Calculated properties

Li4NbO4 (space group I4/m) by PBE → density of states within about 0.2 eV of the Fermi level 0.030 states/eV per atom
W2Co2CuAl3 (space group Pmmm), at 12 GPa by r²SCAN → density of states within about 0.2 eV of the Fermi level 0.685 states/eV per atom
Mg6LuSc (space group P-6m2) by PBEsol → density of states within about 0.2 eV of the Fermi level 0.870 states/eV per atom
Ni4GeSi3 (space group Pm) by r²SCAN → density of states within about 0.2 eV of the Fermi level 0.240 states/eV per atom
CsCl-type CoSi, (111) in-plane biaxial strain of +2.4% by PBE → density of states within about 0.2 eV of the Fermi level 0.830 states/eV per atom, mean Fermi velocity 2.466 10⁵ m/s, spin polarisation near the Fermi level -58.36 %, largest spin moment on one atom 0.615 μB, energy relative to the unstrained cell 10.42 meV/atom, mean in-plane stress, positive in tension 6.530 GPa
Li4CuFeO4 (space group P2/m) by revPBE → density of states within about 0.2 eV of the Fermi level 0.416 states/eV per atom, spin polarisation near the Fermi level -28.40 %, largest spin moment on one atom 2.076 μB
LaCuSi (space group P6_3/mmc) by WC (remark: doubtful) → density of states within about 0.2 eV of the Fermi level 0.437 states/eV per atom
zinc blende GaBi (space group F-43m) by revPBE → density of states within about 0.2 eV of the Fermi level 0.119 states/eV per atom
Pt7Au (space group Fm-3m) by PBEsol → density of states within about 0.2 eV of the Fermi level 1.504 states/eV per atom
NbMoC2 (space group P4/mmm) by LDA → density of states within about 0.2 eV of the Fermi level 0.465 states/eV per atom, mean Fermi velocity 6.652 10⁵ m/s
Cd2BiCl (space group R3m) by PBE+D3(BJ) → density of states within about 0.2 eV of the Fermi level 0.203 states/eV per atom, mean Fermi velocity 3.890 10⁵ m/s
AgInSn2 (space group P-6m2), uniaxial ε_[11-20] = -3%, ε⊥ = 0 by r²SCAN → density of states within about 0.2 eV of the Fermi level 0.416 states/eV per atom, energy relative to the unstrained cell 5.202 meV/atom, uniaxial stress, positive in tension -2.006 GPa